First-principles data

We ran transition-state theory on PBEsol on a single Mn atom adsorbed on the Rh(111) surface at a biaxial tensile strain of 3% (remark: not checked against measurements; only a scale, as the barrier is under 3 kT) and found that its rate per path of hopping in the easiest direction (400 °C) is 1.4e+11 s⁻¹. When the reaction 2 MoOCl4(g) + 3 H2(g) → Mo(s) + MoO2Cl2(g) + 6 HCl(g) is calculated with CCSD(T) with measured sublimation enthalpies, the reaction enthalpy at 298 K is -1.09 eV. When cleavage through a sheet of Cr on Co sites in the (0001) plane of Co (space group P63/mmc) (4.78 Cr per nm² or 1 per 4 primitive cells of the plane, neutral cell, cut between atomic planes 1.98 Å apart) is calculated with r²SCAN on rescaled PBEsol geometries (remark: not checked against measurements), the change in the rigid work of separation per Cr atom (from the pure crystal's) is -0.17 eV, the peak traction (in rigid separation, estimated at PBEsol's peak opening) is 32.4 GPa and the relative change in the peak traction (from the pure crystal's, estimated at PBEsol's peak opening) is -6.6 %. We ran r²SCAN+rVV10 on the etch step Br2(g) → Br (on a further Ge and a further Ge) + Br (on the site's own Ge), with the surface's Ge-Ge parted, and Ge-F formed (the first reaction of Br2 near the Ge-Ge back bond of (*Ge)2GeF2; once the site has reacted with 1 F2) on Ge(100)-(2×1), with one F on each dimer atom (1.28 nm² cell) (remark: not checked against measurements) and found that its adsorption energy before reaction (negative if bound) is -0.33 eV and its reaction energy (from the separated reactants to the product) is -1.54 eV.